According to PBE, Ga3AlN4 (space group Amm2) (-1% uniaxial strain along [010]) has an electron band mass of 0.21 m0.
At the PBEsol level, W3ReS7Te (space group P3m1, #156) shows a DOS near EF (about ±0.4 eV) of 0.162 states/eV per atom.
According to r2SCAN, Au4NBr (space group I-4m2, #119) (in the Au4NCl lattice) has a DOS near EF (about ±0.2 eV) of 0.147 states/eV per atom.
At the r2SCAN level, Si3C2Ge (space group P3m1, #156) shows a cell volume per atom of 13.1 Å3/atom.
In experiments on WO2 (monoclinic, P21/c), the formation enthalpy is -589.5 kJ/mol (298 K). According to revPBE, rutile WO2 (remark: doubtful: it includes the strain energy of another functional's geometry) has an enthalpy of formation of -1.68 eV atom⁻¹.
According to LDA, Ti3InN4 (space group Pm-3m, #221) (remark: doubtful) has a G_VRH of 151.1 GPa.
According to TPSS, KTaS3 (space group R3m, #160) has a directional harmonic mean hole mass ⟨1/mh*⟩⁻¹ of 0.677 m0.
According to PBE, Hf3ZrCP3 (space group Amm2, #38) has a cell volume per atom of 16.8 Å3/atom.
According to PBE, NiPt (space group Pm-3m, #221) (external pressure of 1.5 GPa) has a cell volume per atom of 13.3 Å3/atom.
At the PET-OMAD-S (machine-learned potential) level, Ga2ScB3N6 (space group P3m1) shows an enthalpy of formation of -0.68 eV atom⁻¹.
At the PBE level, Zn4Te3S (space group P-43m, #215) (-0.8% (001) biaxial strain) shows a directional harmonic mean hole mass ⟨1/mh*⟩⁻¹ of 0.216 m0.
At the LDA level, SrAg2Sn2 (space group I4/mmm, #139) shows a calculated E_gap of 0.00 eV.
According to PBE, LaAlO3 (space group I4/mcm, #140) (+3% (001) biaxial strain) has a strain energy of 18.17 meV/atom and a mean in-plane stress (negative in compression) of 8.451 GPa.
According to r²SCAN+rVV10, Nb2WMoSe8 (space group Imm2, #44) has an enthalpy of formation of -0.82 eV atom⁻¹.
At the HSE06@PBE level, Mg2GeO2S2 (space group Cm, #8) shows a calculated E_gap of 2.16 eV.
At the MACE-MPA-0 (machine-learned potential) level, YFe3 (space group R-3m, #166) (+1.6% (0001) biaxial strain) shows a strain energy of 4.288 meV/atom and a mean in-plane stress (negative in compression) of 2.752 GPa.
At the SevenNet-l3i5 (machine-learned potential) level, Ga5AlN5P (space group Cm, #8) shows an incompressibility of 135 GPa.
At the SCAN level, a 2D form of In2Te3 (in the Sb2Te3 lattice) shows an ionization potential of 5.00 eV.
At the PBEsol level, CoIr2Si6 (space group P-3m1, #164) shows a cell volume per atom of 14.3 Å3/atom.
According to HSE06@PBE, GeSi2N4 (space group Imma) (+1.6% biaxial strain in the (001) plane) has a calculated direct gap Eg,dir of 2.970 eV.
According to WC, Fe2PtNi (space group P2/m, #10) (uniaxially strained by +1.5% along [010]) has a DOS near EF (about ±0.2 eV) of 0.933 states/eV per atom, a spin polarization near the Fermi level of -62.83 % and a largest local spin magnetic moment μ_spin of 2.877 μB.
At the MACE-MPA-0+D3(BJ) (machine-learned potential) level, SrSnO3 (space group Pm-3m, #221) (in the SrTiO3 lattice) (remark: without LO-TO splitting) shows a highest phonon wavenumber at q = 0 (without LO–TO splitting) of 886 cm^-1.
According to r2SCAN, CaCuNiP2 (space group I-4m2, #119) has a DOS near EF (about ±0.2 eV) of 0.244 states/eV per atom.
According to PBEsol, HgZnS2 (space group R3m, #160) has a cell volume per atom of 22.2 Å3/atom.